DFT results

1. ordered Ga2Si0.5Ge0.5Se in I-4: DFT (PBEsol) bulk modulus B0 60 GPa
2. In4BiSb3 (indium bismuth antimonide) in P-43m, +1.6% uniaxial strain along [001]: optB88-vdW lowest optical phonon frequency at Γ (imaginary shown as negative) 22.05 cm⁻¹
3. Ba2In2O5 (barium indium oxide) in P4/mmm: r2SCAN+rVV10 effective mass of electrons 0.21 m_e
4. HgSnBiAs (mercury tin bismuth arsenide) in I2_12_12_1: DFT (PBEsol) V/N 32.5 Å³ per atom